First-principles data

amorphous SiO2 surface at a coverage of 4.1 OH per nm², N atom (in a molecule with no bond to the surface; bonded to 2 C and Zr; one of 3 alike) of intact adsorbed ZrCp(NMe2)3, surface coverage 0.69 nm⁻² by r²SCAN ΔSCF on r²SCAN+rVV10 geometries (remark: its lab check passed, but had no case like this; one small patch, and a learned potential made the glass; the surface is metastable, as it has a lower form; at best metastable, as a reacted form is lower) -> core-level N 1s binding energy (from the vacuum level of the adsorbate-free surface, calibrated to one measured line) 403.46 eV
V_O–N complex near the a-Al2O3/a-InGaZnO4 interface, 1.2 Å into the a-Al2O3 from interface 1 by TASK (remark: one site in one model; a metastable level in HSE06; the glass itself may hold the carrier; includes a wider rearrangement of the stack; the same calculation in HSE06 missed its lab check) -> transition level above valence band of amorphous InGaZnO4 (+3/+2) 0.51 eV, transition level above valence band of amorphous InGaZnO4 (+2/+1) 2.23 eV
antipolar Pbca phase of ZrO2 with Sm substituted on 18.8% of the cation sites and 4.69% of the O sites vacant for charge compensation, no applied stress, one SQS realization with cell contents Zr26Sm6O61 by r²SCAN+rVV10 (remark: not checked against measurements; a more distorted form of the stress-free antipolar phase is lower) -> shortest edge of the pseudocubic cell 5.133 Å, middle edge of the pseudocubic cell 5.166 Å, longest edge of the pseudocubic cell 5.290 Å
bare ruthenium(0001), reaction Hf(NMe2)4 → Hf(NMe2)3* + NMe2* (Hf(NMe2)4 = tetrakis(dimethylamido)hafnium) at a full inhibitor layer of butanal (bound by butanal → C4H7O* + ½ H2; 3.8 per nm²), less one molecule per cell,, 1.57 nm² surface unit cell, gas-phase pressure of 10 Pa by transition-state theory on rev-vdW-DF2//r²SCAN+rVV10 (remark: not checked against measurements; a higher saddle may lie on the way; the inhibitors move aside, over an unknown barrier; the product can fall back, so it assumes a further step that takes 1 s; with estimated vibrations) -> log10 of the net rate per site in s⁻¹, ignoring competing reactions (150 °C) -5.5, log10 of the net rate per site in s⁻¹, ignoring competing reactions (250 °C) -8.3, log10 of the net rate per site in s⁻¹, ignoring competing reactions (350 °C) -10.2
substitutional nitrogen impurity (N_O) in an amorphous oxide of In and Ga in the atomic ratio 1:1, O site, first coordination shell in the undefected structure: 2 Ga (1.88, 1.93 Å) + 1 In (2.17 Å) by DFT-r2SCAN (remark: a learned potential made the glass; not checked against measurements, and a related check on crystals missed; one site in one model) -> transition level above valence band (+1/-1) 1.29 eV
Ag_Ru at the Σ5 (310)[001] STGB of CsCl-type RuAl, 1 solute atom per 0.84 nm² by DFT-PBEsol (remark: not checked against measurements) -> segregation energy from a substitutional site in bulk RuAl (negative if bound) (most stable site) -0.02 eV
H interstitial in amorphous InGaZnO4 (cooling rate 3 K/ps) by DFT-HSE06 (remark: a learned potential made the glass; not checked against measurements; some of its traps are shallow in r2SCAN, and may ionise in a larger cell) -> standard deviation over sites of the energy as a hydroxyl beside two trapped electrons less that as a hydride (charge -1) 0.35 eV
SiO2 glass with six Si atoms per OH group (represented by Si36O75H6), reaction Si-O + HCl → Si-Cl + H-O of one molecule with one Si-O bond, for the bond with the lowest-energy transition state found by PBE0-D3(BJ) on r²SCAN+rVV10 geometries (remark: barely checked against measurements; the glass is a bond-switching model; probably about 0.2 eV too low, to judge by coupled cluster on molecules; a higher saddle may lie on the way) -> activation barrier (from the molecule's lowest state beside the bond) 1.11 eV
In-Ga-Zn oxide (amorphous, 1:1:2 metal atomic ratio), O atom (of a hydroxyl; neighbours Ga at 1.88 Å (which has 4 O), Zn at 2.04 Å (4 O); H at 0.981 Å; 0.98 Å from the defect) at interstitial H (charge +1; as a hydroxyl; nearest metals Ga at 2.3 Å, Zn at 2.4 Å, Ga at 2.7 Å, Zn at 2.9 Å and Ga at 3.6 Å), spectral broadening 1 eV, measured ZnO peak used as the energy calibration standard by r²SCAN with half a core hole (remark: such values missed their lab check; a learned potential made the glass) -> onset of the O K-edge absorption (where the cross-section reaches 0.25 Mb) 534.08 eV, centroid of the O K-edge absorption (over 528 to 548 eV) 540.09 eV, peak energy of the O K-edge absorption (1st of 2 peaks) 539.9 eV, peak energy of the O K-edge absorption (2nd of 2 peaks) 546.9 eV
La5RuPb3 (P63/mcm, hexagonal), structure optimized with r2SCAN by HSE06 + Boltzmann transport with a constant mean free path (remark: not checked against measurements) -> transverse orbital magnetoresistance Δρ/ρ (averaged over three axes, with field times mean free path at 100 T nm) 4.0 %, transverse orbital magnetoresistance Δρ/ρ (averaged over three axes, with field times mean free path at 1000 T nm) 110 %, longitudinal orbital magnetoresistance Δρ/ρ (averaged over three axes, with field times mean free path at 100 T nm) 2.3 %, longitudinal orbital magnetoresistance Δρ/ρ (averaged over three axes, with field times mean free path at 1000 T nm) 38 %
MeOH adsorbed on hydroxylated monoclinic ZrO2(-111), with 4.5 bridging OH per nm², coverage 0.75 per nm², intact by r²SCAN+rVV10 in VASP (remark: not checked against measurements; a bond of the surface opens) -> adsorption energy (negative if bound) -1.36 eV
w-GaN, (0001) film, equibiaxial in-plane strain +1%, uniformly polarized single domain by DFT-PBEsol (remark: not checked against measurements) -> piezoelectric constant d33,f of a clamped film (along its normal) 2.37 pm/V
antipolar Pbca phase of HfO2 with Be substituted on 3.12% of the cation sites and 1.56% of the O sites vacant for charge compensation, no applied stress, one SQS realization with cell contents Hf31BeO63 by r²SCAN+rVV10 (remark: not checked against measurements) -> energy relative to the polar Pca21 phase -12.4 meV per formula unit
Al(N(CH3)2)Cl2 adsorbate on NiAl(110) with mixed Al/Ni termination by detailed balance with unit sticking on rev-vdW-DF2 (remark: this method missed its lab check on binding energies) -> log10 of the desorption rate constant in s⁻¹ (200 °C) -4.3, log10 of the desorption rate constant in s⁻¹ (300 °C) -0.4, log10 of the desorption rate constant in s⁻¹ (400 °C) 2.3
In-Ga-Zn oxide (amorphous, 1:2:1 metal atomic ratio), In atom (with a share of the trapped electrons; neighbours O at 2.16, 2.23, 2.32 and 2.35 Å; nearest metal Ga at 2.79 Å; 4.42 Å from the defect) at interstitial H (charge -1; as a hydroxyl; nearest metals Zn at 2.5 Å, Zn at 2.5 Å, Zn at 2.5 Å, Ga at 3.2 Å and Ga at 3.2 Å) by HSE06 on r²SCAN geometries (remark: such values missed their lab check, which had only other elements; a learned potential made the glass; metals trap two of the electrons, and in HSE06 such forms are almost never as stable as charge +1; includes a lasting rearrangement of the glass) -> quadrupole coupling C_Q of ¹¹⁵In -284 MHz, field-gradient asymmetry η 0.79
electron-impact ion-pair formation from gas-phase GaF3 giving GaF2⁺ and F⁻ by B2GP-PLYP-D3(BJ)//ωB97X-D3(BJ) (remark: not checked against measurements) -> thermochemical threshold energy at 0 K 11.02 eV
β-silicon nitride, Va(N)–Si(N), at N sites with 3 Si neighbors (average 1.73 Å) and 3 Si neighbors (average 1.74 Å), spin moment 0 μB in the 0 charge state and 1 μB in the -1 charge state, with the -1 charge state in a metastable structure by DD-r²SCAN (remark: one charge is never the lowest (negative U); such values missed their lab check) -> emission width at 0 K (electron capture at charge 0) 0.52 eV, emission width at 0 K (hole capture at charge -1) 0.53 eV
HfPdSi (Pnma, orthorhombic), at the r2SCAN equilibrium geometry, lattice constants ordered b < a < c by DFT-r2SCAN (remark: its Fermi surface is small, so slight doping could change this greatly) -> mean Fermi velocity 3.86 ×10⁵ m/s
reaction Al(CH3)2BrCl* + ScBr2* → Al(CH3)BrCl* + Sc(CH3)Br2* on the Al/Sc-terminated Al3Sc(111) surface by harmonic transition-state theory on r²SCAN+rVV10//rev-vdW-DF2 (remark: the same calculation in rev-vdW-DF2 missed its lab check on barriers; the saddle is only one stage's, and another may be higher; DFT didn't follow the whole path) -> log10 of the forward rate constant in s⁻¹ (200 °C, per site at unit coverages) 2.3, log10 of the forward rate constant in s⁻¹ (300 °C, per site at unit coverages) 4.1, log10 of the forward rate constant in s⁻¹ (400 °C, per site at unit coverages) 5.4, log10 of the backward rate constant in s⁻¹ (300 °C, per site at unit coverages) -0.3
gaseous GeMe2(OMe)2, name: dimethoxydimethylgermane by binary-encounter-Bethe (BEB) theory on Hartree-Fock orbitals with an ωB97M-V threshold (remark: not checked against measurements) -> total electron-impact ionization cross section at 70 eV 17.0 Å², total electron-impact ionization cross section at 100 eV 16.9 Å², total electron-impact ionization cross section at 200 eV 13.7 Å², total electron-impact ionization cross section at 500 eV 8.12 Å², total electron-impact ionization cross section at 1000 eV 4.95 Å²
clean (001) surface of silicon with 2×1 periodicity, reaction PH3(g) → PH2* + H* (dissociative adsorption) at the two atoms of one dimer (bare Si and bare Si), surface supercell of 2.36 nm² by transition-state theory on RPBE//r²SCAN+rVV10 (remark: r2SCAN+rVV10 missed its lab check on barriers) -> log10 of the rate constant of crossing the barrier in s⁻¹ (from the adsorbed state, 1000 °C) 10.2
aqueous-phase ligand substitution step [Sn(HO2)2(OH)4]²⁻ + H2O2 ⇄ [Sn(HO2)3(OH)3]²⁻ + H2O, ligand, in any protonation state: peroxide by ωB97M-V/SMD//B3LYP-D4 with 12 explicit outer waters (remark: not checked against measurements, and ωB97M-V/SMD's mean absolute error on binding constants is 1.8 log units) -> log10 of the equilibrium constant at 25 °C 1.9, standard Gibbs energy of reaction at 25 °C -11.0 kJ/mol
the reaction SiF2I2* → SiFI2* + F* on Si-terminated NiSi2(111) by r²SCAN+rVV10//rev-vdW-DF2 (remark: the same calculation in rev-vdW-DF2 missed its lab check; only an estimate, as no saddle converged) -> activation barrier from the adsorbed reactant 0.61 eV, energy of the transition state relative to the gas-phase reactant 0.10 eV
wurtzite Al0.67Sc0.33N with 4.17% Ca and 4.17% Si on the cation sublattice, fully relaxed, single Al28Sc16Si2Ca2N48 SQS, single domain by DFT-HSE06 (remark: not checked against measurements) -> elastic constant C11 293 GPa, elastic constant C12 142 GPa, elastic constant C13 131 GPa, elastic constant C33 207 GPa, elastic constant C44 96 GPa